Simulation summary

1. rutile-type zirconium dioxide, F-for-O substitution, 25% F doping, +1% biaxial strain in the (001) plane: PBEsol net spin magnetic moment per cell 0.950 μB, maximum local spin moment 0.460 μB
2. ilmenite-type LiNbO3 (R-3), neutral Nb vacancy, 40-atom cell: r2SCAN net spin magnetic moment per cell 5 μB, maximum local spin moment 0.868 μB
3. SnGeSi2O8 (Cmmm, No. 65), neutral Si monovacancy, 24-atom supercell: PBEsol+D3(BJ) net spin magnetic moment per cell 3.943 μB, maximum local spin moment 0.376 μB
4. Cs2Rb2Cl3Br (Pmm2), neutral Cs vacancy (site 2 of 2), under +0.8% of biaxial strain in the (100) plane ({110} on the underlying tetragonal axes), 32-atom cell: r2SCAN net spin magnetic moment per cell 1 μB, maximum local spin moment 0.130 μB
5. BaSi6N8O (Imm2, No. 44), neutral Si monovacancy (next to 4 N), 32-atom supercell: PBEsol net spin magnetic moment per cell 4 μB
6. W2S3Se (Pmm2, No. 25), Sb-for-W substitution (site 1 of 4), 12.5% Sb-doped: LDA (remark: doubtful) net spin magnetic moment per cell 0.000 μB, maximum local spin moment 0.000 μB
7. ZrHf3O8 (zirconium hafnium oxide) (P2/m, No. 10), N-for-O substitution (site 3 of 4), 1/16 substitution: r2SCAN net spin magnetic moment per cell 1 μB, maximum local spin moment 0.659 μB
8. CSiO4 (I41md, No. 109), Ga-for-C substitution, 25% Ga-doped: LDA net spin magnetic moment per cell 1 μB, maximum local spin moment 0.306 μB
9. Al7As4Sb3 (R3m, No. 160), neutral Al monovacancy (site 2 of 7), 42-atom supercell: PBEsol (remark: doubtful) net spin magnetic moment per cell 0.225 μB, maximum local spin moment 0.036 μB
10. lithium nitrate (R-3c, No. 167), neutral N monovacancy, 40-atom supercell: r2SCAN net spin magnetic moment per cell 1 μB, maximum local spin moment 0.368 μB
11. Ga4Se3S (Pm, No. 6), As-for-Se substitution (site 3 of 3), 1/12 substitution: PBE+D3(BJ) (remark: doubtful) net spin magnetic moment per cell 0.240 μB, maximum local spin moment 0.025 μB
12. TiVO4 (titanium vanadium oxide) (Cmmm, No. 65), neutral O monovacancy (next to 2 Ti and 1 V), 24-atom supercell: LDA net spin magnetic moment per cell 5.981 μB, maximum local spin moment 1.339 μB
13. chromium(III) oxychloride, Sn-for-Cr substitution in a sheet, 1/8 substitution: PBEsol net spin magnetic moment per cell 20 μB, maximum local spin moment 2.341 μB
14. Hf3S5Se, As-for-S substitution (site 1 of 2) in a sheet, 20% As-doped: SCAN (remark: doubtful: the moment doesn't fit the electron count, so bands are partly filled on this k-mesh) net spin magnetic moment per cell 0.840 μB, maximum local spin moment 0.190 μB
15. eulytite (bismuth orthosilicate), neutral Si-on-Bi antisite defect, 38-atom supercell: r2SCAN net spin magnetic moment per cell 1 μB, maximum local spin moment 0.340 μB
16. ScZnInO4 (scandium zinc indium oxide) (R3m, No. 160), neutral Sc monovacancy, 28-atom supercell: LDA net spin magnetic moment per cell 3 μB, maximum local spin moment 0.385 μB
17. MoWSSe3 (P3m1, No. 156), neutral W monovacancy, 24-atom supercell: r2SCAN+rVV10 (remark: doubtful: the moment doesn't fit the electron count, so bands are partly filled on this k-mesh) net spin magnetic moment per cell 1.125 μB, maximum local spin moment 0.116 μB
18. Sc2CaSnO6 (scandium calcium tin oxide) (R3, No. 146), Zn-for-Sc substitution (site 1 of 2), 1/8 substitution: mBJ net spin magnetic moment per cell 1 μB, maximum local spin moment 0.195 μB
19. MoSeTe (P-6m2, No. 187), Nb-for-Mo substitution (next to 3 Se and 3 Te), 25% Nb-doped: PBE (remark: doubtful: the moment doesn't fit the electron count, so bands are partly filled on this k-mesh) net spin magnetic moment per cell 0.562 μB, maximum local spin moment 0.438 μB
20. ScGa2AlN4 (scandium gallium aluminum nitride) (P-42m, No. 111), Sn-for-Al substitution, 1/4 substitution: r2SCAN (remark: doubtful) net spin magnetic moment per cell 0.481 μB, maximum local spin moment 0.044 μB
21. InYAl2N4 (P3m1), neutral In vacancy, 32-atom cell: PBEsol (remark: doubtful: the moment doesn't fit the electron count, so bands are partly filled on this k-mesh) net spin magnetic moment per cell 2.134 μB, maximum local spin moment 0.465 μB
22. ReO3-type aluminium fluoride, neutral F self-interstitial, 32-atom supercell: revPBE (remark: doubtful) net spin magnetic moment per cell 1 μB
23. Ga5Al3N8 (P3m1), neutral Ga vacancy (site 5 of 5), 48-atom cell: r2SCAN net spin magnetic moment per cell 3 μB, maximum local spin moment 0.581 μB
24. In2GaAl2P5 (indium gallium aluminum phosphide) (Cm, No. 8), neutral Al self-interstitial, 30-atom supercell: PBEsol (remark: doubtful) net spin magnetic moment per cell 0.235 μB, maximum local spin moment 0.008 μB